{"compound": "Mg2ScAu4Al", "space_group": "R-3m", "system": "neutral Sc-on-Mg antisite, 32-atom cell, from the pure elements", "method": "r²SCAN+SOC", "remark": "doubtful: it includes the strain energy of another functional's geometry", "formation enthalpy [eV]": -0.66}
{"compound": "LaPdRhSi2", "space_group": "I-4m2", "system": "neutral Pd vacancy defect (Vac_Pd), 25-atom host supercell, chemical potentials taken from the elemental phases", "method": "HSE", "remark": "doubtful: it includes the strain energy of another functional's geometry", "formation enthalpy [eV]": 2.35}
{"compound": "CrIr2", "space_group": "P-62m", "system": "neutral Ir vacancy defect (Vac_Ir) (13-fold site), 27-atom supercell, Cr-rich conditions", "method": "MACE-MPA-0 (machine-learned potential)", "formation enthalpy [eV]": 2.12}
{"compound": "Cs2TcBr4I2", "space_group": "I4/mmm", "system": "neutral Cs vacancy, 36-atom cell, from the pure elements", "method": "GGA-PBEsol", "remark": "doubtful: a missing or small moment may come from starting with too little spin, or none", "formation enthalpy [eV]": 3.52}
{"compound": "CSi15", "space_group": "Cmm2", "system": "neutral Cu interstitial defect (Cu_i), 32-atom supercell, Si-rich conditions", "method": "GGA-PBEsol", "formation enthalpy [eV]": 1.02}
{"compound": "Ba3ScTa2O9", "space_group": "P-3m1", "system": "neutral Ta vacancy, 30-atom cell, from the pure elements", "method": "r²SCAN+rVV10", "formation enthalpy [eV]": 12.65}
{"compound": "In7P2Sb5", "space_group": "Cm", "system": "neutral In vacancy defect (Vac_In) (site 7 of 7), 42-atom host supercell, chemical potentials taken from the elemental phases", "method": "GGA-PBEsol", "formation enthalpy [eV]": 2.30}
{"compound": "AlBe4Co", "space_group": "F-43m", "system": "neutral Co vacancy defect (Vac_Co), 48-atom host supercell, chemical potentials taken from the elemental phases", "method": "BLYP", "remark": "doubtful: it includes the strain energy of another functional's geometry", "formation enthalpy [eV]": 3.40}
{"compound": "Ag2Ni3Pd3Sn4", "space_group": "P2/m", "system": "neutral Pd vacancy defect (Vac_Pd) (11-fold site), 24-atom host supercell, chemical potentials taken from the elemental phases", "method": "SevenNet-0 (machine-learned potential)", "formation enthalpy [eV]": 0.59}
{"compound": "BLa2Pd6Sn", "space_group": "C2/m", "system": "neutral Sn self-interstitial (Sn_i), 30-atom host supercell, chemical potentials taken from the elemental phases", "method": "GGA-PBEsol", "formation enthalpy [eV]": 0.25}
{"compound": "Zr3Mn8Ga", "space_group": "P3m1", "system": "neutral Zr vacancy (next to 12 Mn and 4 Zr), 36-atom cell, from the pure elements", "method": "GGA-PBEsol", "remark": "doubtful", "formation enthalpy [eV]": 3.56}
{"compound": "RaSnF6", "space_group": "R-3", "system": "neutral Li interstitial, 24-atom cell, from the pure elements", "method": "HSE", "formation enthalpy [eV]": -0.54}